Calculated properties

reaction Hf(N(CH3)2)3Cp(NH)* → Hf(N(CH3)2)2Cp(NH)* + N(CH3)2* on Hf/N-terminated HfN(100); harmonic transition-state theory on RPBE//rev-vdW-DF2; log10 of the forward rate constant in s⁻¹ at 200 °C: 9.6; log10 of the forward rate constant in s⁻¹ at 300 °C: 10.2; log10 of the forward rate constant in s⁻¹ at 400 °C: 10.6; log10(k_rev/s⁻¹) at 300 °C, per site at unit coverages: 0.6
the reaction IrO(EtCp)* → IrO* + (EtCp)* on Ir(100); harmonic transition-state theory on rev-vdW-DF2 (remark: this method missed its lab check on barriers; an adsorbate's ring lies on the surface, and has nearly left its metal); log10 of the forward rate constant in s⁻¹ at 200 °C: 9.0; log10 of the forward rate constant in s⁻¹ at 300 °C: 9.9; log10 of the forward rate constant in s⁻¹ at 400 °C: 10.5
CH2CHCHC(a) → CHCHCHC(a) + H(a) on RuAl(110)-Al/Ru; harmonic transition-state theory on r2SCAN+rVV10//rev-vdW-DF2 (remark: the same calculation in rev-vdW-DF2 missed its lab check on barriers; the slab's lower magnetic state isn't used); log10 of the forward rate constant in s⁻¹ at 200 °C: 11.2; log10 of the forward rate constant in s⁻¹ at 300 °C: 11.6; log10 of the forward rate constant in s⁻¹ at 400 °C: 11.8; log10(k_rev/s⁻¹) at 300 °C, per site at unit coverages: 6.3
step MoO2I2* + Si* → MoO2I* + SiI* on Mo(321) with a preadsorbed Si coverage of 5.4 nm⁻², 1.11 nm² cell; harmonic transition-state theory on r2SCAN+rVV10//rev-vdW-DF2 (remark: the same calculation in rev-vdW-DF2 missed its lab check on clean surfaces' barriers; it may split as it lands; may be too fast, as any rise to the separated fragments isn't counted); base-10 logarithm of the per-site forward rate constant in s⁻¹ at 200 °C and unit coverages: 4.2; base-10 logarithm of the per-site forward rate constant in s⁻¹ at 300 °C and unit coverages: 5.7; base-10 logarithm of the per-site forward rate constant in s⁻¹ at 400 °C and unit coverages: 6.7
Rh(acac)3* -> Rh(CH3C(O)CHC(CH2)O)(acac)2* + H* on Rh(211), Si precoverage 4.5 per nm², 1.78 nm² cell, acac: acetylacetonate; harmonic transition-state theory on optB88-vdW//rev-vdW-DF2 (remark: the same calculation in rev-vdW-DF2 missed its lab check on clean surfaces' barriers; may be too fast, as any rise to the separated fragments isn't counted); log10 of the forward rate constant in s⁻¹ at 200 °C: 7.4; log10 of the forward rate constant in s⁻¹ at 300 °C: 8.3; log10 of the forward rate constant in s⁻¹ at 400 °C: 9.0; reactive sticking coefficient at 300 °C (log10): 0.0
reaction Ru(cymene)(tmm)* → Ru(cymene)* + tmm* on Ru(0001) precovered with 1.9 tmm per nm², 1.59 nm² cell, cymene: p-cymene, tmm: trimethylenemethane; harmonic transition-state theory on r2SCAN+rVV10//rev-vdW-DF2 (remark: the same calculation in rev-vdW-DF2 missed its lab check on clean surfaces' barriers; only an estimate, as no saddle converged; may be too fast, as any rise to the separated fragments isn't counted); log10 of the forward rate constant in s⁻¹ at 200 °C: -1.8; log10 of the forward rate constant in s⁻¹ at 300 °C: 0.8; log10 of the forward rate constant in s⁻¹ at 400 °C: 2.7; decadic logarithm of the reactive sticking coefficient at 300 °C in the absence of blocking by the layer: -7.2
CHOH* → CH* + OH* on aluminum-terminated D0₂₃-phase ZrAl3(110); harmonic transition-state theory on r2SCAN+rVV10//rev-vdW-DF2 (remark: the same calculation in rev-vdW-DF2 missed its lab check on barriers); log10 of the forward rate constant in s⁻¹ at 200 °C: 11.4; log10 of the forward rate constant in s⁻¹ at 300 °C: 11.5; log10 of the forward rate constant in s⁻¹ at 400 °C: 11.7; log10(k_rev/s⁻¹) at 300 °C, per site at unit coverages: -10.8
H atom transfer from adsorbed AlH3Cl to the Al-terminated NiAl(100) surface, leaving AlH2Cl*; harmonic transition-state theory on optB88-vdW//rev-vdW-DF2 (remark: the same calculation in rev-vdW-DF2 missed its lab check on barriers); log10 of the forward rate constant in s⁻¹ at 200 °C: 10.3; log10 of the forward rate constant in s⁻¹ at 300 °C: 10.7; log10 of the forward rate constant in s⁻¹ at 400 °C: 11.1; log10(k_rev/s⁻¹) at 300 °C, per site at unit coverages: 10.0